Computed values

| Compound | Space group | Case | Theory | Remark | Result |
|---|---|---|---|---|---|
| ordered WSi1.5Ge0.5 | Amm2 | - | r2SCAN meta-GGA | - | average DOS within approximately ±0.2 eV of the Fermi level 0.084 states/eV per atom |
| Y2MgS3 | P-3m1 | neutral yttrium self-interstitial (Y_i), 24-atom cell | SCAN | - | average DOS within approximately ±0.4 eV of the Fermi level 0.358 states/eV per atom |
| ZrWCoSi2 | I-4m2 | Mn substituting for W, 1 in 5 | vdW-DF-cx | - | average DOS within approximately ±0.4 eV of the Fermi level 0.883 states/eV per atom; spin polarization near E_F -16.80 %; total spin magnetic moment of the cell 5.326 μB; largest atomic spin magnetic moment 1.937 μB |
| Pd4Se | Fdd2 | - | PET-OMAD-S (machine-learned potential) | - | E_f -0.10 eV per atom |
| GaZnIrTi | F-43m | (110)-oriented surface, 6.5 Å film | WC | doubtful: it includes the strain energy of another functional's geometry | surface energy γ 1.62 J/m2 |
| In5GaAs4Sb2 | P3m1 | Ge substituting for As (site 1 of 4), 1 in 12 | DFT-LDA | doubtful: it includes the strain energy of another functional's geometry | substitutional energy 0.96 eV |
| Mg2SrO3 | Immm | - | rigid-ion Morse (force field) | - | volume per atom 12.4 A^3/atom |
| Fe11Si5 | Pm-3m | silicon-site lead (Pb_Si) (site 3 of 3), 1 in 10 | GGA-PBEsol | - | substitutional energy 4.53 eV |
| ordered Sn0.625Ge0.375O | Pmm2 | tin-site antimony (Sb_Sn) (site 4 of 5), 1 in 10 | r²SCAN+rVV10 | doubtful: two programs disagree under rev-vdW-DF2 | substitutional energy 1.39 eV |
| Al2RuHf6 | P-62m | - | r2SCAN meta-GGA | - | average DOS within approximately ±0.4 eV of the Fermi level 0.887 states/eV per atom |
| Ga4Ag6Ca | P-6m2 | silver-site lead (Pb_Ag) (10-fold site), 1 in 18 | EV93 | - | average DOS within approximately ±0.4 eV of the Fermi level 0.336 states/eV per atom |
| PdTa2Ti5 | Fmm2 | neutral tantalum vacancy (V_Ta), 32-atom cell, from the pure elements | GGA-PBEsol | - | E_form 1.49 eV |
| AgBS2 | - | (100) slab, about 13 Å thick (on the ordered crystal's own axes), with O for the outermost S | GGA-PBEsol | - | E_vac − E_VBM 5.67 eV |
| PtPd5Ag4 | P4/mmm | Ni substituting for Pd (site 1 of 3), 1 in 20 | r2SCAN meta-GGA | - | a-axis lattice constant 2.797 Å; c-axis lattice parameter 20.11 Å; doped-site bond distance d_avg, averaged over the 12 nearest neighbours 2.797 Å; volume change per atom -0.423 % |
| Ir2Sr2Si5Ge | Amm2 | - | GGA-PBEsol | - | average DOS within approximately ±0.4 eV of the Fermi level 0.366 states/eV per atom; mixing energy relative to SrIrGe3 and SrIrSi3 in the I4mm structure -5.290 meV per atom |
| AlMg2NaS4 | I-42m | neutral sodium vacancy (V_Na), 64-atom cell, from the pure elements | BEEF-vdW | doubtful: it includes the strain energy of another functional's geometry | E_form 3.50 eV |
| Ru4Rh3Ni | P-6m2 | (11-20) surface, 5.4 Å film | r²SCAN+rVV10 | doubtful: it includes the strain energy of another functional's geometry | surface energy γ 3.41 J/m2 |
| AgCu9 | C2/m | (100) surface, 4.0 Å film | r2SCAN meta-GGA | doubtful | average DOS within approximately ±0.2 eV of the Fermi level 0.373 states/eV per atom |
| Ti4WRu3 | P4/mmm | (110) surface, 10.8 Å film | SG4 | - | average DOS within approximately ±0.2 eV of the Fermi level 0.899 states/eV per atom |
| FeZnSnO4 | Imma | neutral Fe-on-Sn antisite, 28-atom cell, from the pure elements | r²SCAN+rVV10 | doubtful: it includes the strain energy of another functional's geometry | E_form -0.45 eV |
| In2AlP3 | Cm | - | HSE12 | - | computed minimum vertical band gap 2.436 eV |
| Zr3Se4Te2 | - | S substituting for Te in a sheet, 25% S | HSE06 hybrid DFT | - | E_vac − E_VBM 5.59 eV |
| VTaO5 | Pnma | - | HSE06 hybrid DFT | - | computed largest energy gap near the Fermi level 3.552 eV; computed gap between the highest occupied and lowest unoccupied levels 3.552 eV |
| Zn2ZrTiSn2O10 | Cm | - | SevenNet-0 (machine-learned potential) | - | shear modulus (VRH average) 45.59 GPa; Young's modulus (Voigt–Reuss–Hill average) 123.5 GPa; ω_max(Γ) of the simulation cell 697.2 cm^-1; mixing energy relative to Zn2ZrTi3O10 and Zn2ZrSn3O10 in the Cm structure 15.91 meV per atom; ν_H 0.354; v_L (polycrystal) 6.232 km s⁻¹ |
| AgPt2Mo | P4/mmm | (110)-oriented surface, 5.9 Å film | HSE06 hybrid DFT | doubtful: it includes the strain energy of another functional's geometry | surface energy γ 2.11 J/m2 |
| RhNaS2 | P-3m1 | - | HSE12s | - | shear modulus (VRH average) 42.52 GPa; Young's modulus (Voigt–Reuss–Hill average) 107.9 GPa; single-crystal elastic constant C11 171.2 GPa; single-crystal elastic constant C12 57.32 GPa; single-crystal elastic constant C13 39.65 GPa; single-crystal elastic constant C33 106.9 GPa |
| AlTi3C | R-3m | aluminum-site thallium (Tl_Al), 1 in 7 | vdW-DF3-opt1 | - | average DOS within approximately ±0.4 eV of the Fermi level 0.706 states/eV per atom |
| Co5Ni3Cu2 | Pm | neutral Ni-on-Cu antisite (next to 8 Co, 2 Cu and 2 Ni), 40-atom cell, from the pure elements | GGA-PBEsol | doubtful: it relaxed to a cell whose proportions differ from the given one's by over 8% | E_form -0.39 eV |
| ordered AlP0.5Sb0.5 | Pmc2_1 | (010)-oriented surface, 14.2 Å film | GGA-PBEsol | - | computed band gap 0.45 eV |
| Sc4Sb3Se | Cmmm | neutral H interstitial, 32-atom cell, from the pure elements | SevenNet-l3i5 (machine-learned potential) | - | E_form 0.09 eV |
| PbSnSTe | P21/m | (110) surface, 11.0 Å film | r2SCAN meta-GGA | - | computed minimum vertical band gap 1.139 eV |
| BiCd2AsO6 | Cmc2_1 | neutral hydrogen interstitial (H_i), 40-atom cell, from the pure elements | DFT-LDA | doubtful: it includes the strain energy of another functional's geometry | E_form 0.36 eV |